Calculated properties

1. NaK$_2$SbO$_4$ (I$\bar{4}$), (100) facet, 6.1 Å slab: r²SCAN EA 2.61 eV
2. AgNiPd$_6$ (P4/mmm), neutral Pd antisite on the Ag site, 32-atom host supercell: HSEsol density of states within about 0.4 eV of the Fermi energy 0.483 states/eV per atom, spin polarization ratio near the Fermi energy -53.48 %, total magnetization of the cell 13.19 μB, largest local magnetic moment (spin contribution) 1.440 μB
3. B$_4$NP$_2$As (Cm), (010) facet, 6.1 Å slab: PET-MAD-S 1.6 (machine-learned potential) surface formation energy 0.57 J/m2
4. NiV2Se4 (C2/m), (010) surface, 6.7 Å film: SG4 density of states within about 0.2 eV of the Fermi energy 0.889 states/eV per atom